Calculated properties

## SiMe3(NHSiMe3) adsorbed on fluorinated bixbyite In2O3(111), with 3.4 bridging F per nm², coverage 0.56 per nm², intact
rev-vdW-DF2//r2SCAN+rVV10 results
remark: not checked against measurements
electronic adsorption energy ΔE_ads, exothermic negative: -0.81 eV

## CoCp2 adsorbed on Si0.5Ge0.5(100), with OH on each dimer's Si and H on its Ge, on alternate sides of the row, associative (non-dissociative) adsorption at 0.82 nm⁻²
rev-vdW-DF2//r2SCAN+rVV10 results
remark: not checked against measurements; one random arrangement of the alloy
electronic adsorption energy ΔE_ads, exothermic negative: -0.69 eV

## ZnEt2 adsorbed on fluorinated rutile SnO2(110), with 4.7 terminal F and 4.7 bridging F per nm², associative (non-dissociative) adsorption at 0.78 nm⁻²
r2SCAN+rVV10 results
remark: not checked against measurements; the gap nearly closes, so it's sensitive to the cell and method; depends on the slab's thickness; at best metastable, as a reacted form is lower in r2SCAN+rVV10
electronic adsorption energy ΔE_ads, exothermic negative: -1.72 eV

## C2H5OH adsorbed on clean GaSb(110), associative (non-dissociative) adsorption at 0.63 nm⁻²
rev-vdW-DF2//r2SCAN+rVV10 results
remark: the same calculation in r2SCAN+rVV10 missed its lab check
electronic adsorption energy ΔE_ads, exothermic negative: -0.80 eV

## Cl2 adsorbate on a fluorinated m-ZrO2(-111) slab, 18.0 F atoms/nm², associative (non-dissociative) adsorption at 0.75 nm⁻²
ωB97M-V//r2SCAN+rVV10 results
remark: not checked against measurements; the surface is metastable, as it has a lower form
electronic adsorption energy ΔE_ads, exothermic negative: -0.37 eV

## GaMe3 adsorbed on hydroxylated α-Al2O3(1-102), with 4.1 terminal OH and 4.1 bridging OH per nm², associative (non-dissociative) adsorption at 0.82 nm⁻²
rev-vdW-DF2//r2SCAN+rVV10 results
remark: not checked against measurements
electronic adsorption energy ΔE_ads, exothermic negative: -1.00 eV

## BCl3 on α-cristobalite SiO2 (101) with 4.9 Cl per square nanometre, associative (non-dissociative) adsorption at 0.61 nm⁻²
RPBE-D3//r2SCAN+rVV10 results
remark: not checked against measurements
electronic adsorption energy ΔE_ads, exothermic negative: -0.24 eV

## SiH2I2(ads) on Mo3Si(110) (Si-term., 3.7 PF3/nm² preadsorbed), 1.35 nm² surface supercell
rev-vdW-DF2 results
remark: this method missed its lab check on clean surfaces; the layer rearranges into a higher form than its reference, and a lower one may exist
adsorbate binding energy (negative = attractive): -0.97 eV